Formula & Space group & Method & Result \\
\hline
AgMgSn2Se4 & P2/m & r²SCAN & electrons per atom (filled shells, Ag 4d) 9.8; band centre from the Fermi level (filled shells, Ag 4d) -4.06 eV; electrons per atom (filled shells, Sn 5s) 1.8; band centre from the Fermi level (filled shells, Sn 5s) -6.26 eV; electrons per atom (filled shells, Sn 5p) 1.7; electrons per atom (filled shells, Se 4p) 4.8 \\
1T-ZrTe$_2$ & - & r2SCAN+rVV10 & electrons per atom (filled shells, Zr 4d) 2.8; electrons per atom (filled shells, Te 5s) 1.8; band centre from the Fermi level (filled shells, Te 5s) -11.11 eV; electrons per atom (filled shells, Te 5p) 4.4; band centre from the Fermi level (filled shells, Te 5p) -2.70 eV \\
NiMnP2O7 & C2 & r2SCAN+U & electrons per atom (filled shells, O 2p) 5.1; band centre from the valence band top (filled shells, O 2p) -4.19 eV \\
B1 LuTe & - & r2SCAN+rVV10 & electrons per atom (filled shells, Lu 5d) 2.4; electrons per atom (filled shells, Lu 4f) 14; band centre from the Fermi level (filled shells, Lu 4f) -6.62 eV; electrons per atom (filled shells, Te 5s) 1.6; band centre from the Fermi level (filled shells, Te 5s) -13.42 eV; electrons per atom (filled shells, Te 5p) 4.4 \\
PdPb$_2$Br$_6$ & P2$_1$/c, no. 14 & r2SCAN+rVV10 & electrons per atom (filled shells, Pb 6s) 2.0; band centre from the valence band top (filled shells, Pb 6s) -7.00 eV; electrons per atom (filled shells, Pb 6p) 1.4; electrons per atom (filled shells, Pd 4d) 8.9; band centre from the valence band top (filled shells, Pd 4d) -1.93 eV; electrons per atom (filled shells, Br 4p) 5.3 \\
La3Pd6Ag2 & Im-3m & r²SCAN & electrons per atom (filled shells, Ag 4d) 9.8; band centre from the Fermi level (filled shells, Ag 4d) -4.85 eV \\
C$_3$H$_5$AgOS$_2$ & P2$_1$/c, no. 14 & r2SCAN+rVV10 & electrons per atom (filled shells, Ag 4d) 9.8; band centre from the valence band top (filled shells, Ag 4d) -2.94 eV; electrons per atom (filled shells, H 1s) 0.7; band centre from the valence band top (filled shells, H 1s) -5.94 eV; electrons per atom (filled shells, C 2p) 2.6; band centre from the valence band top (filled shells, C 2p) -6.00 eV \\
AgRuLa$_3$ & P$\bar{1}$, no. 2 & r²SCAN & electrons per atom (filled shells, La 5d) 2.2; band centre from the Fermi level (filled shells, La 5d) -1.62 eV; electrons per atom (filled shells, La 4f) 0.2; band centre from the Fermi level (filled shells, La 4f) -1.64 eV; electrons per atom (filled shells, Ru 4d) 7.3; band centre from the Fermi level (filled shells, Ru 4d) -2.18 eV \\